{"compound": "freestanding (001)-oriented Hf0.5Zr0.5O2 thin film 6 cation layers thick, cut from the ferroelectric orthorhombic Pca2_1 phase", "system": "polar axis c, Hf and Zr in alternating planes, 1×2 cell, with 2 OH⁻ on the positive face and 2 H⁺ on the negative face, doped with 1 Ca for Hf and 1 O vacancy per 53 Å² cell, dopants in the outermost cation layer at the negative face", "method": "LDA on r²SCAN+rVV10 geometries", "remark": "not checked against measurements; sensitive to the arrangement of H", "change on doping in the vacuum-level step (polarization's positive face minus polarization's negative face) [eV]": -0.81}